Simulation summary

At the r2SCAN+rVV10 level, the reaction H(g) + SiH2Cl* → SiH2* + HCl(g) (abstraction by a radical) at a surface C atom on otherwise H-covered diamond(110) (a neighbouring C bears H, 1.07 nm² cell) shows a ZPE shift of the forward reaction barrier, from the adsorbed state of 0.00 eV, a zero-point energy correction to the transition-state energy relative to the separated reactants of 0.03 eV, a zero-point energy correction to the adsorption energy before reaction of 0.03 eV and a zero-point energy correction to the reaction energy from the separated reactants to the separated products of 0.09 eV.

At the r2SCAN on HSE06 geometries level, the aluminum–vacancy complex (Al_Hf–V_O) in HfO2 (hafnium oxide) (space group Pca21) (charge +2, spin 1/2, on the O site with 4 Hf at a mean 2.18 Å, about C1 symmetry, nucleus: O with 3 Hf at 2.05 to 2.25 Å, 2.62 Å from the atom with the most spin) (remark: the electron may be partly the host's own; in a test radical the isotropic part was over 25% off the all-electron value) shows a ¹⁷O Fermi contact term of -18.5 MHz and an electron–nuclear dipolar coupling constant T for ¹⁷O (A∥ = A_iso + 2T) of -12.5 MHz.

At the DLPNO-CCSD(T)/CBS//B3LYP-D4 plus ωB97M-V/SMD solvation level, the aqueous cleavage of the Si-O bond of Si(OSiH3)(OH)2-OSiH3 (a cluster model of SiO2) by F⁻ (no further explicit waters, etchant at 1 mol/L, associative path) (remark: this method missed its lab check; the change with temperature is unreliable; with so few waters the barrier may be far off) shows a per-bond log10 TST rate (rate in s⁻¹) for 1 M etchant at T = 80 °C of 6.4.

According to r2SCAN on r2SCAN+rVV10 geometries, reacted GaCl3 (inserted into a surface Ge-Si bond) on H-terminated Si0.5Ge0.5(100)-(2×1) (one H per dimer atom) (θ = 0.82 nm⁻²) (remark: one random arrangement of the alloy; other products may be lower) has a ΔE_vac (adsorbate-covered minus adsorbate-free surface) of 0.91 eV.